Within LDA (VWN), WZrS4 (P-6m2) (remark: doubtful) is found to have a DOS near E<sub>F</sub> (about ±0.2 eV) of 0.177 states/eV per atom.

Within DFT (LDA), Ti<sub>3</sub>Fe<sub>5</sub> (Im-3m, no. 229) is found to have a DOS near E<sub>F</sub> (about ±0.2 eV) of 0.661 states/eV per atom, a degree of spin polarisation around E<sub>F</sub> of 43.07 % and a maximum atom-resolved spin moment of 2.272 Bohr magnetons.

TaV<sub>2</sub> Laves phase (Fd-3m, no. 227) (+1.6% uniaxial strain along [111]) was studied in r²SCAN+rVV10, where its DOS near E<sub>F</sub> (about ±0.2 eV) equals 1.230 states/eV per atom.

Within DFT-r2SCAN, ZrNbCN (P4/mmm, no. 123) (+2.4% biaxial strain in the (001) plane) is found to have a DOS near E<sub>F</sub> (about ±0.2 eV) of 0.357 states/eV per atom and a Fermi-surface average of v<sub>F</sub> of 8.060 10⁵ m/s.

Within rVV10, GeBiSbTe4 (#160) is found to have a DOS near E<sub>F</sub> (about ±0.2 eV) of 0.119 states/eV per atom.

MnSnBi (Fmmm, no. 69) was studied in WC, where its DOS near E<sub>F</sub> (about ±0.2 eV) equals 0.624 states/eV per atom, its degree of spin polarisation around E<sub>F</sub> equals -19.86 % and its maximum atom-resolved spin moment equals 3.220 Bohr magnetons.

Within AM05, δ-MoC is found to have a DOS near E<sub>F</sub> (about ±0.2 eV) of 0.614 states/eV per atom, a Fermi-surface average of v<sub>F</sub> of 6.048 10⁵ m/s, a G<sub>VRH</sub> of 173.6 GPa, an isotropic Young's modulus in the Voigt–Reuss–Hill (VRH) scheme of 449.4 GPa, a single-crystal elastic constant C11 of 750.3 GPa and a single-crystal elastic constant C12 of 171.8 GPa.

Within revTPSS, Nb<sub>2</sub>AsP (Imm2, no. 44) (-1.5% biaxial strain in the (001) plane) is found to have a DOS near E<sub>F</sub> (about ±0.2 eV) of 0.171 states/eV per atom.